Simulation summary

Calculations on the (100) surface of TaRh2Zn (I4/mmm) (8.1 Å film) with PBEsol yield a density of states within about 0.2 eV of the Fermi level of 0.764 states/eV per atom.
With N12, we obtain for intermetallic BaSr2Zn4 (Immm) a density of states within about 0.2 eV of the Fermi level of 0.927 states/eV per atom.
Calculations on KRb4AuO2Te (P4/mmm) with r2SCAN yield an elastic constant C44 of 7.81 GPa, an energy of mixing from K5AuO2Te and Rb5AuO2Te in the P4/mmm structure of 6.213 meV/atom, a Poisson's ratio (Hill average) of 0.299, a longitudinal speed of sound in a polycrystal of 2.987 km/s, a transverse speed of sound in a polycrystal of 1.601 km/s and an elastic Debye temperature of 165.7 K.
With PET-OMat-S (machine-learned potential), we obtain for Ge on the Ga site in gallium sulfide (Ga2S3) (I4_1md) (1 out of 16) a substitution energy of 1.38 eV.
With PBEsol, we obtain for cesium silver arsenide (Cs2AgAs) (Cmcm) an elastic Debye temperature of 117.6 K.
Calculations on C on the N site (site 4 of 5) in ordered Sc0.2Al0.8N (Cm) (1 out of 15) with PBEsol yield a net spin moment of the cell of 1 μB and a largest spin moment on one atom of 0.466 μB.
With PET-OMat-S (machine-learned potential), we obtain for VSnS3Se (Ima2) a volume of 23.2 Å³ per atom.
Calculations on the (0 0 1) face of intermetallic FeCo4Ni4 (I4/mmm) (6.9 Å thick film) with PBEsol yield a net moment of 1.37 μB per atom.
With GW (G₀W₀@r2SCAN), we obtain for In2CrMnO6 (P1) a calculated widest gap near the Fermi level of 1.844 eV and a calculated gap between filled and empty levels of 1.844 eV.
Calculations on intermetallic TaNiGa (I4mm) with PET-OMat-S (machine-learned potential) yield an energy of formation of -0.28 eV per atom.
Calculations on cobalt hafnium germanide (Co2Hf3Ge4) (C2/m) with PBEsol yield a shortest distance between two atoms of 2.291 Å.
With r2SCAN, we obtain for Pt on the Ni site (12-fold site) in cerium nickel silicide (CeNi9Si2) (I4_1/amd) (1 out of 18) a lattice constant a of 9.761 Å, a lattice constant c of 6.162 Å, a mean distance from the doped site to its 12 nearest neighbours of 2.624 Å and a change in volume per atom of 1.747 %.
With PBEsol, we obtain for a neutral Y vacancy (site 1 of 2) in Y3GeTe2 (Immm) (calculated in a cell of 30 atoms) a density of states within about 0.4 eV of the Fermi level of 0.244 states/eV per atom.
With evGW0@PBEsol, we obtain for a neutral Te vacancy (next to 1 Ca, 3 Pb and 2 Sn) in CaPb2SnTe4 (P2/m) (32-atom cell) a calculated widest gap near the Fermi level of 0.937 eV and a calculated gap between filled and empty levels of 0.937 eV.
With HSE06, we obtain for As on the Te site (next to 4 Cd) in PbCd3Se2Te2 (Cm) (1 out of 8) (remark: doubtful) a net spin moment of the cell of 0.003 μB and a largest spin moment on one atom of 0.001 μB.
With rSCAN, we obtain for wolframite-type InVO4 a calculated widest gap near the Fermi level of 1.969 eV and a calculated gap between filled and empty levels of 1.969 eV.
With optPBE-vdW, we obtain for intermetallic Hf4Pd2Ag3Au3 (I4mm) a density of states within about 0.4 eV of the Fermi level of 0.407 states/eV per atom and an energy of mixing from Hf2PdAu3 and Hf2PdAg3 in the P4mm structure of -3.819 meV/atom.
Calculations on the (11-20) face of MgCN2 (P6_3/mmc) (4.9 Å thick film) with HSEsol yield an ionization potential of 5.75 eV.
With PBEsol, we obtain for ordered BaSn0.75Ge2.25 (Cm) a volume of 25.2 Å³ per atom.
With PBEsol, we obtain for the (11-20) surface of ZnInPS (R3m) (12.0 Å film) a surface energy of 0.52 J/m².
Calculations on a sheet of Sb2STe2 (P2/m) (3 layers) with rev-vdW-DF2 yield an ionization potential of 5.14 eV.
With SevenNet-l3i5 (machine-learned potential), we obtain for Ga on the Al site in lithium cadmium aluminum selenide (LiCd2AlSe4) (I-4) (1 out of 5) a substitution energy of 0.74 eV.
With rVV10, we obtain for a two-dimensional crystal of AgBSe2 (P-1) (2-layer) a calculated smallest direct gap of 1.166 eV.
Calculations on a neutral S-on-Se antisite (site 2 of 2) in Hg4S3Se (P3m1) (48-atom cell) with PBEsol yield a mean outward shift of the defect site's first shell of neighbours of -0.094 Å and a largest shift of a host atom of 0.107 Å.